Simulation summary

orthorhombic K2BaIrO5 (#71) (under 2 GPa pressure) was studied in DFT (PBEsol), where its average DOS within approximately ±0.2 eV of the Fermi level equals 0.666 states/eV per atom.

Within DFT (r2SCAN), orthorhombic SbB3N4 (#38) is found to have an average DOS within approximately ±0.2 eV of the Fermi level of 0.098 states/eV per atom.

Within HISS, orthorhombic Sr3C (#67) (in the Ba3C lattice) is found to have an average DOS within approximately ±0.2 eV of the Fermi level of 0.684 states/eV per atom.

Within DFT (r2SCAN), trigonal CoIr2In3 (#164) (in the CoNi2In3 lattice) is found to have an average DOS within approximately ±0.2 eV of the Fermi level of 0.346 states/eV per atom, a spin polarization near E_F of 27.28 % and a largest on-site spin moment of 1.432 Bohr magnetons.

211 MAX phase Ta2AlC was studied in optB86b-vdW, where its average DOS within approximately ±0.2 eV of the Fermi level equals 0.346 states/eV per atom.

tetragonal Sc5HfLi4 (#123) (in the Sc5HfCu4 lattice) was studied in r2SCAN+rVV10, where its average DOS within approximately ±0.2 eV of the Fermi level equals 1.171 states/eV per atom.

tetragonal Ag8In (#139) was studied in BLYP (remark: doubtful), where its average DOS within approximately ±0.2 eV of the Fermi level equals 0.296 states/eV per atom.

Within r2SCAN+SOC, monoclinic Ca2Ag2PbSn3 (#8) (under 0.5 GPa pressure) is found to have an average DOS within approximately ±0.2 eV of the Fermi level of 0.301 states/eV per atom.

cubic FeIr2Ge (#225) was studied in DFT (PBEsol) (remark: doubtful), where its average DOS within approximately ±0.2 eV of the Fermi level equals 1.397 states/eV per atom.

Within r2SCAN+SOC, PtAs (P63/mmc) is found to have an average DOS within approximately ±0.2 eV of the Fermi level of 0.513 states/eV per atom and an average electron speed at the Fermi level of 5.951 10⁵ m/s.

Within DFT-LDA, ScCrIr6 (P4/mmm) (on the lattice of TiCrIr6) is found to have an average DOS within approximately ±0.2 eV of the Fermi level of 0.625 states/eV per atom.

Within hybrid DFT (HSE06), Co4AgRu5 (P4/mmm) (+2% uniaxial strain along [100]) is found to have an average DOS within approximately ±0.2 eV of the Fermi level of 0.420 states/eV per atom, a spin polarization near E_F of -13.67 % and a largest on-site spin moment of 2.208 Bohr magnetons.

trigonal VTaSiC3 (#156) (under uniaxial strain of +1% in the [1-100] direction, other dimensions fixed) was studied in hybrid DFT (HSE06), where its average DOS within approximately ±0.2 eV of the Fermi level equals 0.315 states/eV per atom.

monoclinic Pd3Au2In2 (#12) was studied in BEEF-vdW, where its average DOS within approximately ±0.2 eV of the Fermi level equals 0.325 states/eV per atom.

C11b Cr2Al (#139) was studied in DFT-LDA, where its average DOS within approximately ±0.2 eV of the Fermi level equals 0.864 states/eV per atom and its average electron speed at the Fermi level equals 2.725 10⁵ m/s.

Within r2SCAN+SOC, Pb2RuTaO6 (P4/mmm) (at 15 GPa) is found to have an average DOS within approximately ±0.2 eV of the Fermi level of 0.204 states/eV per atom, a largest on-site spin moment of 0.774 Bohr magnetons and a largest single-atom μ_orb (magnitude) of 0.021 Bohr magnetons.